DFT results

Task: estimate the r2SCAN+rVV10//rev-vdW-DF2 result for loss of one H atom from adsorbed CH₃C(CH)CH to the surface, forming CH₃C(C)CH* and H*, on Si-terminated Mo₃Si(110) (remark: not checked against measurements).
Answer: reaction energy (each species adsorbed separately) 0.28 eV

Task: estimate the ωB97M-V//ωB97X-D3(BJ) result for the electron-attachment-induced cleavage of vapor-phase TiF₃Cl into neutral TiF₃ and the atomic chlorine anion (remark: not checked against measurements).
Answer: thermochemical threshold energy at 0 K 0.31 eV

Q: What does r2SCAN give for a Ga atom (bonded to 4 O; 3.12 Å from the defect) at an O vacancy (charge +2; the missing O was bonded to 2 In and 1 Zn; nearest metals In at 2.0 Å, In at 2.1 Å, Zn at 2.3 Å, Ga at 3.1 Å and Zn at 3.2 Å) in amorphous InGaZnO4 of low density (5.24 g/cm³) (remark: not checked against measurements; a learned potential made the glass; includes a lasting rearrangement of the glass; without the cell's charged background, about 0.2 eV higher per unit of positive charge; with the core hole its sign may differ)?
A: The initial-state Ga 1s binding-energy shift (relative to its element's mean in the defect-free film) is 0.33 eV and the initial-state Ga 1s binding-energy shift (relative to the same atom without the defect) is 0.42 eV.

Q: What does HSE06 on r2SCAN+rVV10 geometries give for GaN (wurtzite), In content 50% of cation sites (stress-free, one quasi-random Ga24In24N48 cell, lowest unconstrained path found for polarization reversal in 48 formula units) (remark: not checked against measurements)?
A: The switching barrier is 92.6 meV per formula unit.

Q: What does r2SCAN+rVV10 give for the band of the twist of NH2 bonded to Hf and Si (mixed with the rock of NH2 bonded to Hf and Si; one mode per cell) at the reacting site after the step N-H* + Hf(NEtMe)4 → N-Hf(NEtMe)3* + HNEtMe on NH₂-functionalized (101) face of α-cristobalite SiO₂ (4.9 groups/nm²) (1.6 nm² cell) (remark: not checked against measurements; one of several forms of this termination; the product may have lower forms)?
A: The infrared intensity (per cell, field normal to the surface) is 12 km/mol.

Q: What does PBE0-D3(BJ) give for the gas-phase reaction TaCl3(NMe2)2 → TaCl3(NMe2) + NMe2?
A: The Ta-N distance to the leaving ligand in the reactant is 1.929 Å, the total Wiberg-Mayer bond order to the leaving ligand is 1.18, the relaxed force constant of the bond that breaks is 391 N/m, the Bader charge on the leaving ligand in the reactant is -0.37 e and the electronic dissociation energy to unrelaxed fragments is 401 kJ/mol.

Q: What does HSE06 on r2SCAN geometries give for an O atom (bonded to 2 In and 2 Zn at 1.96 to 2.51 Å) in amorphous indium gallium zinc oxide with an atomic ratio of In:Ga:Zn = 2:1:3 (defect-free, quenched sample 2) (remark: such values missed their lab check; a learned potential made the glass; the sign means little, as η is near 1)?
A: The quadrupole coupling C_Q of ¹⁷O is 3.27 MHz.

Q: What does LDA on r2SCAN+rVV10 geometries give for Y impurity replacing Zr at the 180° DW on (100) in the polar o-phase (Pca2_1) of ZrO₂ (with the tetragonal pattern kept and the polar layers in register, charge -1, defect at (0, 0, 0) of the non-polar parent's cell, one defect per 51 Å² of wall, wall moving with oxygen staying in its cation tetrahedron) (remark: not checked against measurements; depends on the cell's width)?
A: The barrier for the same area of wall without the defect is 0.186 eV.

Task: estimate the HSE06 (partly with r2SCAN force constants) + T-matrix and Boltzmann transport result for Zr on C's site in 3C-SiC (F-43m) (charge +2, Zr relaxed off the site, like an interstitial beside a vacancy, no free-carrier scattering, 1e20 defects/cm³) (remark: the same calculation in r2SCAN missed its lab check on dopants that give free carriers; the defect's scattering is probably a little low; may not be converged in the phonon mesh; from a small supercell, whose images affect the defect strongly).
Answer: lattice thermal conductivity at 300 K (free paths limited by boundaries to 20 nm) 23.9 W/(m K), lattice thermal conductivity at 300 K (free paths limited by boundaries to 100 nm) 42.7 W/(m K) and lattice thermal conductivity at 300 K (free paths limited by boundaries to 1000 nm) 65.0 W/(m K)

Task: estimate the PBE0-D3(BJ)/SMD//B3LYP-D4 with no outer waters result for the aqueous conversion of [Mg(C2H6O7P2)(H2O)4] (octahedral, singlet, ligand bound by 2 phosphoryl O, protonated at alcohol O and phosphoryl O ×2) to [Mg(C2H6O7P2)(H2O)3] (octahedral, singlet, ligand bound by 1 alcohol OH and 2 phosphoryl O, protonated at coordinated alcohol O and phosphoryl O ×2) (balanced by liquid water; ligand, in any protonation state: 1-hydroxyethane-1,1-diphosphonate) (remark: not checked against measurements).
Answer: standard Gibbs energy change at 25 °C 5.3 kJ/mol

Q: What does LAK on r2SCAN geometries give for an O atom (bonded to 4 In; 3.57 Å from the defect) at interstitial H (charge -1; as H on metal; nearest metals In at 1.9 Å, In at 2.0 Å, In at 2.9 Å, In at 3.0 Å and In at 3.2 Å) in In₂O₃ (amorphous) (remark: such values missed their lab check; a learned potential made the glass; usually not the lowest form at this charge)?
A: The quadrupole coupling C_Q of ¹⁷O is 2.55 MHz.

Task: estimate the ωB97M-V//r2SCAN+rVV10 with a CCSD(T) cluster correction result for the reaction Si-H* + SiH3Cl → Si-Cl* + SiH4 on Si(100)-(2×1) with two H per dimer, one on each dimer atom (1.18 nm² cell) (remark: not checked against measurements).
Answer: reaction energy (from the separated reactants to the adsorbed products) -0.22 eV, reaction energy (from the separated reactants to the separated products) -0.04 eV and desorption energy of the gaseous product 0.18 eV

Task: estimate the transition-state theory on rev-vdW-DF2//r2SCAN+rVV10 result for the etch step CH3Cl(g) → CH3 (on 1 Al and 1 N) + Cl (on 1 Al) (CH3Cl breaking its C-Cl bond) on clean AlN(101̄0) surface (0.93 nm² cell) (remark: not checked against measurements).
Answer: log10 of the rate of crossing the barrier in s⁻¹ (from the gas at 1 Torr, per free site, 250 °C) -0.3, log10 of the rate of crossing the barrier in s⁻¹ (from the gas at 1 Torr, per free site, 600 °C) 1.0, log10 of the rate constant of crossing the barrier in s⁻¹ (from the adsorbed state, 25 °C) -6.5, log10 of the rate constant of crossing the barrier in s⁻¹ (from the adsorbed state, 250 °C) 1.6 and log10 of the rate constant of crossing the barrier in s⁻¹ (from the adsorbed state, 600 °C) 6.0

Task: estimate the r2SCAN result for chlorine incorporated in place of oxygen in an amorphous Ga-Zn-O network (Ga-to-Zn ratio of 1 to 2) (at an O site originally bonded to Zn at 1.90 Å, Zn at 1.92 Å, Zn at 1.95 Å, Zn at 2.04 Å, Fermi level at the conduction band minimum, against ½Cl2 and ½O2) (remark: a learned potential made the glass; not checked against measurements; one site in one model).
Answer: formation energy (charge -1) 2.57 eV

Task: estimate the r2SCAN+rVV10 result for pseudomorphic Ag on Pd(111) (remark: this method missed its lab check on wetting; the slab's magnetism may be an artefact).
Answer: energy per atom to add monolayer 1 from the unstrained bulk metal (negative if it wets) -0.28 eV, change in surface energy from the first monolayer, against the bulk metal -0.70 J/m², binding energy per atom of the first monolayer against free atoms (positive if bound) 3.46 eV and energy per atom to bury the first monolayer under the substrate's top layer 0.12 eV

Q: What does r2SCAN give for an In atom (bonded to 6 O at 2.08 to 2.34 Å) in amorphous indium gallium zinc oxide with an atomic ratio of In:Ga:Zn = 2:1:1 (defect-free, quenched sample 2) (remark: such values missed their lab check, which had only other elements; a learned potential made the glass)?
A: The quadrupole coupling C_Q of ¹¹⁵In is -168 MHz and the field-gradient asymmetry η is 0.66.

Q: What does RPBE ΔSCF on r2SCAN+rVV10 geometries give for an N atom (bonded to 3 C, and to Ru of the surface) of intact adsorbed NEt3 on pristine ruthenium (0001) substrate (coverage 0.99 per nm²) (remark: not checked against measurements)?
A: The core-level N 1s binding-energy shift (relative to N bonded to 3 C in gaseous NEt3, after adding the adsorbate-free surface's work function) is 0.61 eV.

Q: What does LDA on r2SCAN+rVV10 geometries give for an isolated ZnO(0001) slab of 4 cation planes built from the P6_3mc wurtzite phase (bare, faces named by its polarization as cut) (remark: not checked against measurements; the film left that phase as it relaxed, and what it became depends on the search)?
A: The excess energy per surface area (mean of both faces, relative to the crystal) is 1.120 J/m², the energy relative to the bulk wurtzite (P63mc) phase is 315.9 meV per cation and the vacuum level at the polarization's positive face minus that at its negative face is 0.00 eV.

Q: What does PBEsol on rescaled r2SCAN geometries (VASP) give for Se on As's site at the antiphase boundary on (110) in GaAs (F-43m) (after sliding sideways from the ideal structure, charge +1, relative to its site in the bulk) (remark: not checked against measurements)?
A: The site energy (1.1 Å from the fault's middle, beside 1 As and 3 Ga) is 0.350 eV and the site energy (3.0 Å from the fault's middle, beside 4 Ga) is -0.042 eV.

Q: What does r2SCAN with HSE06 band edges give for a Nb atom occupying a Si lattice site in sinoite (disilicon dinitride oxide) (with the pure elements as reservoirs) (remark: not checked against measurements)?
A: The formation energy with Fermi level in mid gap is 2.92 eV and the most stable charge with Fermi level in mid gap is 1 e.

Task: estimate the r2SCAN-D4//ωB97X-D3(BJ) result for gaseous GaF2Cl (name: chlorodifluorogallium) (remark: not checked against measurements).
Answer: adiabatic ionization energy 12.15 eV, vertical electron affinity 0.66 eV, adiabatic electron affinity 1.96 eV and anion vertical detachment energy 3.25 eV

Q: What does r2SCAN give for Mg-Ti co-doped wurtzite AlN with 16.7% Mg and 16.7% Ti on the cation sites ((0001) film at -1% biaxial strain, one quasi-random Al32Mg8Ti8N48 cell) (remark: the same calculation in HSE06 missed its lab check)?
A: The calculated band gap (counting any defect levels) is 1.79 eV.

Q: What does r2SCAN-D4/SMD//B3LYP-D4 with 12 explicit outer waters give for the aqueous equilibrium [Ag(CN)3]²⁻ + CN⁻ ⇌ [Ag(CN)4]³⁻ (ligand, in any protonation state: cyanide) (remark: the same calculation in ωB97M-V/SMD missed its lab check; the method's mean absolute error on like measurements is 1.9 log units)?
A: The log10 of the binding constant at 25 °C is -4.5.

Task: estimate the RPBE on rescaled rev-vdW-DF2 geometries result for subsurface interstitial H under the stepped Ir(211) surface (1.4 H atoms/nm², most stable site up to 2.15 Å deep) (remark: the same calculation in rev-vdW-DF2 missed its lab check on pure metals).
Answer: absorption energy (H taken from gaseous ½ H2, negative if exothermic) 0.88 eV and energy relative to H on the surface 1.51 eV

Task: estimate the r2SCAN result for a-In-Ga-Zn-O (In:Ga:Zn = 10:1:1) containing an H_i defect (charge -1, as a hydroxyl whose O is bonded to Ga at 1.89 Å, In at 2.18 Å, with the next O 1.89 Å from H) (remark: a learned potential made the glass; this method's wavenumbers just missed their lab check).
Answer: harmonic O-H stretch wavenumber 3490 cm-1, O-H bond length 0.976 Å and Bader charge of H 0.58 e

Q: What does HSE06-D3(BJ)//r2SCAN+rVV10 give for the reaction H* + H* → H2(g) (recombinative desorption) at two neighbouring top atoms (Ga-H and Ga-H) on H-covered GaN(0001), strained by +3.0% in its plane (H on three top atoms in four, 1.11 nm² cell) (remark: not checked against measurements)?
A: The reaction energy (to the separated products) is 2.49 eV, the reaction energy (to the adsorbed products, before desorption) is 2.27 eV and the desorption energy of the gaseous product is 0.22 eV.

Task: estimate the PBEsol result for Hf₀.₅Zr₀.₅O₂ (polar orthorhombic Pca2₁) doped with Ba on 3.12% of the cation sublattice and charge-balanced by vacancies on 1.56% of O sites ((001) film at -2% biaxial strain, one quasi-random Zr16Hf15BaO63 cell, single domain, axis 1 the long one and 3 along the polarization as counted from fluorite) (remark: not checked against measurements; functionals disagree widely).
Answer: piezoelectric constant e33 -0.91 C/m²

Task: estimate the BEEF-vdW + harmonic transition-state theory on rescaled rev-vdW-DF2 geometries and vibrations result for outward diffusion of O at the Al(111) surface (2.0 O atoms/nm², from its most stable site up to 2.15 Å deep to that on the surface).
Answer: log10 of the rate constant in s⁻¹ (200 °C) 2.0, log10 of the rate constant in s⁻¹ (300 °C) 4.0 and log10 of the rate constant in s⁻¹ (400 °C) 5.3

Task: estimate the scalar-relativistic LDA result for the isolated neutral Ar–Zn diatomic system (lowest electronic state found, classical scattering by the repulsive part of the potential, by centre-of-mass energy) (remark: not checked against measurements).
Answer: momentum-transfer cross section (at 100 eV) 3.33 Å², momentum-transfer cross section (at 300 eV) 1.92 Å², momentum-transfer cross section (at 1000 eV) 1.01 Å² and momentum-transfer cross section (at 3000 eV) 0.487 Å²

Q: What does HSE06 give for a B atom occupying a Si lattice site in β-trisilicon tetranitride (net spin 1 μB at charge 0 and 0 μB at charge -1) (remark: from an extrapolated curve; such values missed their lab check)?
A: The relaxation energy (charge 0, from the geometry of charge -1) is 0.73 eV and the Huang Rhys factor (charge 0, from the geometry of charge -1) is 11.

Q: What does HSE06-D3(BJ)//r2SCAN+rVV10 give for the reaction Sc(OCH3)3* → Sc vacancy + Sc(OCH3)3(g) at a top Sc atom (originally bonded to 5 F) on ScF₃(100) slab at its fivefold-coordinated site (1.62 nm² cell) (remark: not checked against measurements; a state may be metastable; the vacancy's form may be peculiar to r2SCAN+rVV10)?
A: The desorption energy of the etch product is 5.45 eV.

Task: estimate the rev-vdW-DF2 result for the Al1 Pd1 (201) surface (P2₁3) (outer planes as cut: Al/Pd/Pd/Pd at depths of 0.0/0.2/0.4/0.8 Å) (remark: not checked against measurements).
Answer: surface energy (at mid-range chemical potentials) 2.06 J/m², surface energy (Al-poor limit) 1.92 J/m² and surface energy (Al-rich limit) 2.19 J/m²